rev-vdW-DF2 on r2SCAN+rVV10 geometries predicts that one Ar atom in glassy Ta$_3$N$_5$ (remark: not checked against measurements; a learned potential made the glass; in some cells a lower path may be missing, or what the saddle joins is unconfirmed, or the barrier is only a lower bound for its path, or counted from a lower form of the glass) has an energy barrier for diffusion along the easiest path through the glass (highest point minus lowest-energy site, median of 5 supercells) of 4.60 eV.